Calculated properties

B4 magnesium selenide, (11$\bar{2}$0) face, 10.5 Å thin film by HSE06@PBE => calculated bandgap energy 3.74 eV [lab value: bulk MgSe (zincblende, F-43m): band gap 4.0 eV]